{"formula": "Cr1 O5 P1", "sg": "#9", "case": "neutral P vacancy (V_P), 28-atom host supercell, chemical potentials taken from the elemental phases", "xc": "r²SCAN", "remark": "doubtful", "defect formation enthalpy ΔH_f [eV]": 11.1}
{"formula": "Ba2Pt3PdZn4", "sg": "P-4m2", "case": "neutral Zn vacancy (site 2 of 3), 30-atom cell, from the pure elements", "xc": "r²SCAN", "defect formation enthalpy ΔH_f [eV]": 1.3}
{"formula": "Co1 Ir2 W1", "sg": "#38", "case": "neutral W-on-Ir antisite (W_Ir) (site 3 of 3), 32-atom host supercell, chemical potentials taken from the elemental phases", "xc": "SevenNet-0 (machine-learned potential)", "defect formation enthalpy ΔH_f [eV]": 0.1}
{"formula": "In2PAs", "sg": "Pca21", "case": "neutral As-on-In antisite (next to 1 As and 3 P), 32-atom cell, from the pure elements", "xc": "GGA-PBEsol", "defect formation enthalpy ΔH_f [eV]": 1.0}
{"formula": "Cd1 Se7 Zn6", "sg": "#160", "case": "neutral O in an interstitial position (O_i), 42-atom host supercell, chemical potentials taken from the elemental phases", "xc": "MS1", "remark": "doubtful: it includes the strain energy of another functional's geometry", "defect formation enthalpy ΔH_f [eV]": 0.0}
{"formula": "Cd3 Mg2 S3 Te2", "sg": "#8", "case": "neutral H in an interstitial position (H_i), 30-atom host supercell, chemical potentials taken from the elemental phases", "xc": "r²SCAN", "defect formation enthalpy ΔH_f [eV]": 1.2}
{"formula": "Ge1 I6 Mn2", "case": "neutral Mn vacancy (V_Mn) in a sheet, 36-atom host supercell, chemical potentials taken from the elemental phases", "xc": "r²SCAN", "remark": "not the ground state", "defect formation enthalpy ΔH_f [eV]": 3.2}
{"formula": "Li1 Nb2 O4", "sg": "#58", "case": "neutral O vacancy (V_O) (4-fold site), 28-atom host supercell, chemical potentials taken from the elemental phases", "xc": "GGA-PBEsol", "defect formation enthalpy ΔH_f [eV]": 5.3}
{"formula": "TiRuO3", "sg": "R-3", "case": "neutral O vacancy, 40-atom cell, from the pure elements", "xc": "r2SCAN+D3(BJ)-ATM", "defect formation enthalpy ΔH_f [eV]": 4.1}
{"formula": "Ni7 Ti1", "sg": "#187", "case": "neutral Ni vacancy (V_Ni) (site 2 of 3), supercell size: 24 atoms, chemical potential limit: Ni-rich", "xc": "r2SCAN+rVV10", "remark": "doubtful: it includes the strain energy of another functional's geometry", "defect formation enthalpy ΔH_f [eV]": 1.6}
{"formula": "Au2 Ir1 Zn5", "sg": "#12", "case": "neutral Au vacancy (V_Au), 32-atom host supercell, chemical potentials taken from the elemental phases", "xc": "DFT-LDA", "remark": "doubtful: it includes the strain energy of another functional's geometry", "defect formation enthalpy ΔH_f [eV]": 1.5}
{"formula": "As4 Ga4 In3 P3", "sg": "#160", "case": "neutral In vacancy (V_In) (next to 4 P), 42-atom host supercell, chemical potentials taken from the elemental phases", "xc": "PET-OMat-S (machine-learned potential)", "defect formation enthalpy ΔH_f [eV]": 3.7}
{"formula": "Mo2 Se2 Te4 W1", "sg": "#187", "case": "neutral Mo vacancy (V_Mo), 36-atom host supercell, chemical potentials taken from the elemental phases", "xc": "GGA-PBEsol", "remark": "doubtful: it includes the strain energy of another functional's geometry", "defect formation enthalpy ΔH_f [eV]": 2.9}
{"formula": "SrPbHf2O6", "sg": "Imm2", "case": "neutral O vacancy (site 2 of 3), 30-atom cell, from the pure elements", "xc": "r2SCAN-L", "remark": "doubtful: it includes the strain energy of another functional's geometry", "defect formation enthalpy ΔH_f [eV]": 6.1}
{"formula": "Ti8C3N4", "sg": "C2/m", "case": "neutral N vacancy (site 2 of 3), 30-atom cell, from the pure elements", "xc": "OFR2", "remark": "doubtful: it includes the strain energy of another functional's geometry", "defect formation enthalpy ΔH_f [eV]": 5.2}
{"formula": "La2 Mg1 Pt3 Zn4", "sg": "#115", "case": "neutral La-on-Zn antisite (La_Zn) (site 2 of 3), 30-atom host supercell, chemical potentials taken from the elemental phases", "xc": "PET-MAD-S 1.6 (machine-learned potential)", "defect formation enthalpy ΔH_f [eV]": 0.8}